crystal, symmetry, case, functional, remark, result
bare Al(111), -, "C atom (in C12H10Co2O6; bonded to 2 C and 2 Co) of reacted dicobalt hexacarbonyl tert-butylacetylene (rearranged), coverage 0.91 per nm²", r2SCAN ΔSCF on r2SCAN+rVV10 geometries, "not checked against measurements; other products may be lower; a charge-transfer final state, so the main line may lie higher", "core-level C 1s binding-energy shift (relative to C bonded to 2 C and 2 Co in gaseous CCTBA, after adding the adsorbate-free surface's work function) -2.15 eV; final-state (screening) part of the C 1s shift (relative to C bonded to 2 C and 2 Co in gaseous CCTBA, after adding the adsorbate-free surface's work function) -1.88 eV"
(-111)-oriented monoclinic HfO2 after surface hydroxylation (2.3 × 10¹⁴ terminal and 2.3 × 10¹⁴ bridging OH groups/cm²), -, "C atom (in C5H13O2Si; bonded to 3 H and O; one of 2 alike) of the adsorbed product of the step O-H* + Si(nPr)(OMe)3 → O-Si(nPr)(OMe)2* + MeOH, θ = 0.76 nm⁻²", r2SCAN ΔSCF on r2SCAN+rVV10 geometries, not checked against measurements; the product may have lower forms, "core-level C 1s binding-energy shift (relative to C bonded to 3 H and O in gaseous Si(nPr)(OMe)3, a mean over 3 such atoms) -0.88 eV; initial-state part of the C 1s shift (relative to C bonded to 3 H and O in gaseous Si(nPr)(OMe)3, a mean over 3 such atoms) 0.37 eV; final-state (screening) part of the C 1s shift (relative to C bonded to 3 H and O in gaseous Si(nPr)(OMe)3, a mean over 3 such atoms) -1.25 eV"
bare (110) face of RuAl, -, "C atom (in CO; bonded to O, and to Ru of the surface; one of 2 alike) of reacted dicobalt hexacarbonyl tert-butylacetylene (split into C10H9Co2O4 (on Al and Ru), 2 × CO (on Ru) and H (on Ru)), θ = 1.00 nm⁻²", r2SCAN ΔSCF on r2SCAN+rVV10 geometries, not checked against measurements; other products may be lower, "core-level C 1s binding-energy shift (relative to C bonded to O and Co in gaseous CCTBA, a mean over 6 such atoms, after adding the adsorbate-free surface's work function) -2.78 eV; initial-state part of the C 1s shift (relative to C bonded to O and Co in gaseous CCTBA, a mean over 6 such atoms, after adding the adsorbate-free surface's work function) -0.35 eV; final-state (screening) part of the C 1s shift (relative to C bonded to O and Co in gaseous CCTBA, a mean over 6 such atoms, after adding the adsorbate-free surface's work function) -2.43 eV"
"Si(100)-p(2×2) (clean, buckled dimers)", -, "C atom (bonded to 3 H and Si; one of 3 alike) of intact adsorbed SiMe3(OMe), θ = 0.85 nm⁻²", r2SCAN ΔSCF on r2SCAN+rVV10 geometries, "not checked against measurements; at best metastable, as a reacted form is lower", ΔE_b C 1s relative to C bonded to 3 H and Si in (CH3)3SiOCH3 vapor -0.16 eV
β-Ga2O3, -, "Sn–C defect pair (SnGa–CO), charge -1, on the O site with 4 Ga at 1.87 to 2.07 Å and the Ga site with 6 O at 1.94 to 2.07 Å, atom: C with 3 Ga at 1.88 to 1.97 Å and 1 Sn at 2.06 Å, part of the defect", r2SCAN ΔSCF, "such values missed their lab check; less sure, as charge may have moved towards the hole", C 1s BE shift referenced to the C_i defect with charge +4 -11.23 eV; final-state contribution to the C 1s core-level shift relative to interstitial C in charge state +4 -1.26 eV
"hydroxylated anatase TiO2(001), with 4.7 terminal OH per nm²", -, "C atom (in C2H5O; bonded to 3 H and C) of the adsorbed product of the step OH* + EtOH → OEt* + H2O, coverage 0.78 per nm²", r2SCAN ΔSCF on r2SCAN+rVV10 geometries, not checked against measurements; the real surface's full reconstruction is left out; the product may have lower forms, C 1s core-level shift relative to C bonded to 3 H and C in gas-phase EtOH -0.67 eV; initial-state part of the C 1s shift (relative to C bonded to 3 H and C in gaseous EtOH) 0.67 eV; final-state (screening) part of the C 1s shift (relative to C bonded to 3 H and C in gaseous EtOH) -1.34 eV
SiO2/4H-SiC (polar faces), -, C atom (bonded to 1 H at 1.08 Å and 3 Si at 1.89 to 2.13 Å; 3.1 Å from the defect's centre; 0.5 Å into the amorphous SiO2 from the interface at the Si face (0001) of 4H-SiC) at interstitial H (charge -1; 0.6 Å into the amorphous SiO2 from the interface at the Si face (0001) of 4H-SiC) in a stack, r2SCAN ΔSCF on HSE06 geometries, atoms' shifts narrowly missed their lab check; one small model of the interface; atoms move off their sites; includes this model's interface dipole, C 1s CLS vs. the mean BE inside defect-free 4H-SiC -1.36 eV
bare 4H-SiC(11-20), -, "C atom (bonded to 3 H and N; the higher in binding energy of 2 such) of intact adsorbed SiMe3(NMe2), coverage 0.93 per nm²", r2SCAN ΔSCF on r2SCAN+rVV10 geometries, "not checked against measurements; at best metastable, as a reacted form is lower", "E_B(C 1s) − E_B(C 1s of C bonded to 3 H and one N in SiMe3(NMe2) gas) 0.15 eV; initial-state contribution to ΔE_B(C 1s), referenced to the C site with one N and 3 H neighbors in (CH3)3SiN(CH3)2(g) 1.88 eV; final-state contribution to the C 1s core-level shift relative to C bonded to 3 H and N in gas-phase SiMe3(NMe2) -1.73 eV"
bare a-Al2O3, -, "C atom (in C5H7O2; bonded to O and 2 C; one of 2 alike) of reacted acetylacetone (enol) (split into C5H7O2 (on Al) and H (on O)), θ = 0.90 nm⁻²", PBEsol ΔSCF on r2SCAN+rVV10 geometries, "not checked against measurements; one small patch, and a learned potential made the glass; other products may be lower; less sure, as electrons probably drifted into a level that the hole pulls down", "core-electron binding-energy shift of C 1s relative to C bonded to O and 2 C in Hacac vapour, C–O 1.25 Å, C–C 1.43 to 1.50 Å 0.34 eV"
uncovered (110) face of molybdenum, -, "C atom (bonded to N and 3 C; one of 2 alike) of intact adsorbed W(NtBu)2(NMe2)2, θ = 0.65 nm⁻²", RPBE ΔSCF on r2SCAN+rVV10 geometries, "not checked against measurements; partly dissociated, with a bond stretched by over 18%; at best metastable, as a reacted form is lower", "core-level C 1s binding-energy shift (relative to C bonded to N and 3 C in gaseous W(NtBu)2(NMe2)2, after adding the adsorbate-free surface's work function) -0.54 eV"
uncovered (110) face of tantalum, -, "C atom (in C10H8Mg; bonded to H and 2 C, and to 3 Ta of the surface) of reacted MgCp2 (split into C10H8Mg (on Ta) and 2 × H (on Ta)), θ = 0.81 nm⁻²", r2SCAN ΔSCF on r2SCAN+rVV10 geometries, not checked against measurements; other products may be lower, "core-level C 1s binding-energy shift (relative to C bonded to H, 2 C and Mg in gaseous MgCp2, after adding the adsorbate-free surface's work function) -0.47 eV; initial-state part of the C 1s shift (relative to C bonded to H, 2 C and Mg in gaseous MgCp2, after adding the adsorbate-free surface's work function) 2.36 eV; final-state (screening) part of the C 1s shift (relative to C bonded to H, 2 C and Mg in gaseous MgCp2, after adding the adsorbate-free surface's work function) -2.83 eV"
"Ge(100)-(2×1), with one Cl on each dimer atom", -, "C atom (in C8H24HfN4; bonded to 3 H and N; C-N 1.48 Å; one of 2 alike) of reacted Hf(NMe2)4 (turned into C8H24ClHfN4 (with Cl from the slab, on Ge)), coverage 0.78 per nm²", r2SCAN ΔSCF on r2SCAN+rVV10 geometries, not checked against measurements; other products may be lower, "C 1s CLS referenced to C bonded to 3 H and N in free Hf(NMe2)4, average of 8 like atoms -0.30 eV; C 1s ΔE_i, initial-state part, relative to C bonded to 3 H and N in gaseous Hf(NMe2)4, averaged over 8 such atoms 1.56 eV; final-state (screening) contribution to the C 1s core-level shift relative to C bonded to 3 H and N in gaseous Hf(NMe2)4, a mean over 8 such atoms -1.86 eV"
ordered Hf0.5Zr0.5O2, Pc, "Ta–C defect pair (TaHf–CO), polar orthorhombic phase, Hf and Zr in alternate (001) planes, charge -3, on the O site with 2 Hf at 2.13 to 2.25 Å and 2 Zr at 2.13 to 2.26 Å, atom: C with 1 Ta at 1.98 Å, 2 Zr at 2.14 to 2.17 Å and 1 Hf at 2.20 Å, part of the defect", PBEsol ΔSCF on r2SCAN geometries, such values missed their lab check, C 1s core-level binding energy shift relative to substitutional C on the O site in charge state -2 0.36 eV
OH-terminated α-cristobalite SiO2(101) bearing 4.9 single Si–OH groups per square nanometer, -, "C atom (in C7H9Mn; bonded to 2 H and 2 C) of the adsorbed product of the step O-H* + Mn(EtCp)2 → O-Mn(EtCp)* + EtCpH, θ = 0.61 nm⁻²", PBEsol ΔSCF on r2SCAN+rVV10 geometries, not checked against measurements; the free molecule's spin state is unsure; the product may have lower forms, carbon 1s core-electron binding energy shift (ΔCEBE) from C bonded to 4 H in gaseous CH4 -0.72 eV
hydroxylated w-ZnO(0001) with a bridging OH coverage of 5.6 nm⁻², -, "C atom (in C5H13InNO; bonded to 2 H, N and C) of the adsorbed product of the step O-InMe(dmp)* + H2O → O-In(OH)(dmp)* + CH4 (earlier: InMe2(dmp) binds at O-H and loses Me as CH4; dmp = 3-dimethylaminopropyl), θ = 0.92 nm⁻²", HSE06 ΔSCF on r2SCAN+rVV10 geometries, not checked against measurements; the slab has an unscreened polarization field; the product may have lower forms, "core-level C 1s binding-energy shift (relative to C bonded to 2 H, N and C in gaseous InMe2(dmp)) -1.88 eV"
hydroxylated monoclinic ZrO2(001) surface (7.5 bridging OH/nm²), -, "C atom (in C4H10AlO; bonded to 3 H and Al) of the adsorbed product of the step O-H* + AlMe2(OiPr) → O-AlMe(OiPr)* + CH4, θ = 0.93 nm⁻²", HSE06 ΔSCF on r2SCAN+rVV10 geometries, not checked against measurements; the product may have lower forms, ΔE_B(C 1s) relative to gaseous Me2AlOiPr (reference C bound to 3 H and Al) -1.39 eV
clean C54-TiSi2(001) slab, -, "C atom (bonded to 2 H, N and C; one of 6 alike) of intact adsorbed Ta(NtBu)(NEt2)3, θ = 0.64 nm⁻²", RPBE ΔSCF on r2SCAN+rVV10 geometries, "not checked against measurements; the thin slab distorts; the surface is metastable, as it has a lower form; partly dissociated, with a bond stretched by over 18%; at best metastable, as a reacted form is lower; a bond of the surface opens", "core-level C 1s binding-energy shift (relative to C bonded to 2 H, N and C in gaseous Ta(NtBu)(NEt2)3, a mean over 6 such atoms, after adding the adsorbate-free surface's work function) -1.50 eV"
diamond (C), -, "substitutional Pd impurity (PdC), charge +2, atom: C with 3 C at 1.50 Å and 1 Pd at 1.85 Å, 1.9 Å from the defect", PBEsol ΔSCF on r2SCAN geometries, such values missed their lab check; one k-point can split like atoms by about 0.3 eV, ΔBE(C 1s) vs. defect-free bulk 1.49 eV
bare (10-10) face of AlN, -, "C atom (in C2H6N; bonded to 3 H and N; C-N 1.42 Å) of reacted HfCp(NMe2)3 (split into C9H17HfN2 (on Al and N) and C2H6N (on Al)), θ = 0.59 nm⁻²", PBEsol ΔSCF on r2SCAN+rVV10 geometries, not checked against measurements; other products may be lower, binding-energy shift of the C 1s photoelectron line from that of C with 3 H and one N as bonded neighbours in the gaseous HfCp(NMe2)3 precursor -0.31 eV
clean Si-Co-Si trilayer-terminated CoSi2(111), -, "C atom (bonded to H and 2 C; one of 4 alike) of intact adsorbed benzotriazole, θ = 0.91 nm⁻²", PBEsol ΔSCF on r2SCAN+rVV10 geometries, not checked against measurements, "core-level C 1s binding-energy shift (relative to C bonded to H and 2 C in gaseous benzotriazole, a mean over 4 such atoms, after adding the adsorbate-free surface's work function) -0.83 eV"
uncovered (110) face of tungsten, -, "C atom (in C2H5; bonded to 2 H and C, and to 3 W of the surface; one of 2 alike) of the adsorbed product of the step ZnEt* → Zn* + Et* (earlier: ZnEt2 dissociates at its bond to Et), θ = 0.88 nm⁻²", PBEsol ΔSCF on r2SCAN+rVV10 geometries, not checked against measurements; the product may have lower forms, "ΔBE (C 1s, adsorbate-free surface WF added) vs. C bonded to 3 H and C in DEZn gas -0.53 eV"
uncovered (100) face of copper, -, "C atom (bonded to H and 2 C, and to Cu of the surface) of intact adsorbed hexafluoroacetylacetone (enol), θ = 0.99 nm⁻²", RPBE ΔSCF on r2SCAN+rVV10 geometries, not checked against measurements, "core-level C 1s binding-energy shift (relative to C bonded to H and 2 C in gaseous Hhfac, after adding the adsorbate-free surface's work function) -2.88 eV"
"bare θ-TaN(0001), ending in Ta", -, "C atom (in C2H6Si; bonded to 3 H and Si) of reacted SiMe3Cl (split into C2H6Si (on Ta), CH3 (on Ta) and Cl (on Ta)), θ = 1.12 nm⁻²", RPBE ΔSCF on r2SCAN+rVV10 geometries, "not checked against measurements; the surface is metastable, as it has a lower form; other products may be lower", work-function-corrected C 1s BE shift (adsorbate-free surface Φ added) relative to C bonded to 3 H and Si in gas-phase TMSCl -1.06 eV
uncovered (111) face of iridium, -, "C atom (bonded to 3 H and B, and to Ir of the surface; one of 3 alike) of intact adsorbed BMe3, θ = 0.98 nm⁻²", PBEsol ΔSCF on r2SCAN+rVV10 geometries, "not checked against measurements; at best metastable, as a reacted form is lower", "core-level C 1s binding-energy shift (relative to C bonded to 3 H and B in gaseous BMe3, after adding the adsorbate-free surface's work function) -0.62 eV"